* AlGa3P2Sb2 (Pm): PET-OMAD-S (machine-learned potential) formation energy from the elements -0.24 eV per atom
* LiBaSr3B3N6 (No. 166): DFT-r2SCAN formation energy from the elements -1.30 eV per atom